DFT results

r²SCAN+D3(BJ) run on trigonal W2Re2S5Te3 in P3m1, #156, +2% biaxial strain in the (0001) plane finished: lattice strain Δd/d0 of the (0001) planes = -1.129 %
r²SCAN run on trigonal ordered Si0.5Ge0.125Sn0.375 in P3m1, #156, +0.8% biaxial strain in the (0001) plane finished: lattice strain Δd/d0 of the (0001) planes = -0.305 %
GGA-PBEsol run on FeCo2Ni2 in R3m, -0.75% biaxial strain in the (0001) plane finished: lattice strain Δd/d0 of the (0001) planes = 0.346 %
r²SCAN run on trigonal intermetallic CoNi3Sn2 in P-3m1, #164, -3.6% biaxial strain in the (0001) plane finished: lattice strain Δd/d0 of the (0001) planes = 2.499 %
HSE run on CuGaSi2O6 in R3, +2% biaxial strain in the (0001) plane finished: lattice strain Δd/d0 of the (0001) planes = -1.195 %
HSE run on Ba2PbTe3 in P-3m1, -2% biaxial strain in the (0001) plane finished: lattice strain Δd/d0 of the (0001) planes = 2.013 %
r²SCAN run on NiAs-type AlAs in P63/mmc, -1% biaxial strain in the (0001) plane finished: lattice strain Δd/d0 of the (0001) planes = 0.886 %
r²SCAN+D3(BJ) run on Pt2Se3 in R-3m, -3% biaxial strain in the (0001) plane finished: lattice strain Δd/d0 of the (0001) planes = 4.994 %